Computed values

| formula | system | method | remark | formation energy of the Ir self-interstitial atom (SIA) [eV] |
|---|---|---|---|---|
| Ir self-diffusion along the coherent interface of Ir(111) with Ru(0001) | 1:1 coincidence cell, rotation angle 0°, Ru strained by 0.5% and 0.5% | DFT (r2SCAN) | this method missed its lab check; an idealized interface; metastable, as the host can rebuild around the defect | 8.67 |